Q: What does DFT (r2SCAN) give for TiPdCu (space group I4mm)?
A: The nearest neighbours (Ti–Cu) is 2.65 Å and the nearest neighbours (Ti–Pd) is 2.66 Å.

Q: What does DFT (r2SCAN) give for ScRuIrAl (space group F-43m)?
A: The shear modulus is 88.2 GPa, the Young's modulus is 230 GPa, the Poisson ratio is 0.30, the density is 10.2 g/cm³, the hydrostatic bulk modulus is 196 GPa and the universal anisotropy index is 0.04.

Task: estimate the r2SCAN+rVV10 result for SrSn₂I₆ (space group C2/m).
Answer: bulk over shear modulus 2.13, longitudinal sound speed 2.19 km/s, transverse sound speed 1.18 km/s, mean sound speed 1.31 km/s, Debye temperature 112 K and minimum lattice thermal conductivity 0.21 W/(m K)

Task: estimate the r2SCAN + spin-orbit coupling result for CaGe₃Se₄ (space group Pm).
Answer: valence spin splitting 11 meV, valence spin splitting coefficient α 0.36 eV Å and conduction spin splitting 25 meV

Task: estimate the r2SCAN+rVV10 result for Cs2IrBr2F4 (space group I4/mmm).
Answer: electrons per atom (filled shells, Cs 5p) 6.0, band centre from the valence band top (filled shells, Cs 5p) -7.19 eV, electrons per atom (filled shells, Ir 5d) 6.7, band centre from the valence band top (filled shells, Ir 5d) -3.27 eV, electrons per atom (filled shells, Br 4p) 5.4 and band centre from the valence band top (filled shells, Br 4p) -2.00 eV

Q: What does DFT (r2SCAN) give for Rh₃GeBi₂ (space group Cmc2₁)?
A: The mean Bader basin volume (Rh) is 18.0 Å³, the mean Bader basin volume (Ge) is 14.5 Å³ and the mean Bader basin volume (Bi) is 22.7 Å³.

Task: estimate the r2SCAN+U result for Na₄FeIn₃O₈ (space group R-3m).
Answer: electron mass (in the ab plane) 0.65 m_e and electron mass (along c) 1.3 m_e

Q: What does DFT (r2SCAN) give for Nb₂Ru₅B₂Sb (space group P4/mbm)?
A: The quadrupole coupling size (B) is 0.194 MHz, the highest NQR line (B) is 0.112 MHz, the field gradient Vzz (Sb) is 14.7 ×10²¹ V/m², the field gradient's asymmetry (Sb) is 0.00, the quadrupole coupling size (Sb) is 194 MHz and the highest NQR line (Sb) is 58.1 MHz.

Q: What does DFT (r2SCAN) give for Y₂Al₂Ge (space group Cmcm)?
A: The absorption of a small sphere in water (400 to 700 nm) is 13 μm²/μm³ and the absorption of a small sphere in water (700 to 1350 nm) is 6.9 μm²/μm³.

Task: estimate the r2SCAN + spin-orbit coupling result for RbH5 (space group C2/m).
Answer: valence spin splitting 0.00 meV, valence spin splitting coefficient α 0.00 eV Å, conduction spin splitting 0.00 meV and conduction spin splitting coefficient α 0.00 eV Å

Q: What does r2SCAN+U+rVV10 give for CrI₂Br (space group C2/m)?
A: The electron mass within layers is 3.0 m_e, the electron density of states mass is 2.0 m_e, the effective density of conduction states at 300 K is 7.3e+19 per cm³, the distance to the next conduction band of its spin is 0.00 eV, the distance to the conduction bottom of the other spin is 1.52 eV and the hole mass is 1.1 m_e.

Q: What does r2SCAN+rVV10 give for NaAgTe2Se4 (space group I-42m)?
A: The nearest neighbours (Ag–Se) is 2.65 Å, the nearest neighbours (Te–Se) is 2.71 Å and the nearest neighbours (Na–Se) is 2.93 Å.

Q: What does DFT (r2SCAN) give for RhAu₅Zn₈ (space group I-4)?
A: The states at the Fermi level per eV per atom of its element (Rh 4d) is 0.51, the states at the Fermi level per eV per atom of its element (Au 5d) is 0.052 and the states at the Fermi level per eV per atom of its element (Zn 3d) is 0.008.

Task: estimate the DFT (r2SCAN) result for V3MoCr4 (space group Pmmm).
Answer: magnetisation 0.22 T and spin polarisation at Fermi level -61 %

Q: What does r2SCAN+rVV10 give for CsNpTe2 (space group P63/mmc)?
A: The mean Bader charge (Cs) is 0.75 e, the mean Bader charge (Np) is 1.69 e and the mean Bader charge (Te) is -1.22 e.

Task: estimate the DFT (r2SCAN) result for Y₃Ga₂Si₂ (space group C2/m).
Answer: volume 21.6 Å³ per atom